First-principles data

PET-MAD (a learned potential, grain ang: 18, relaxed ang: 12) gives a Σ = 5 (210) boundary in iridium containing phosphorus in interstitial void 1 a grain boundary segregation energy per defect of -1.59 eV, a grain-boundary energy γGB of -0.113 J/m² and an excess volume of 0.825 Å.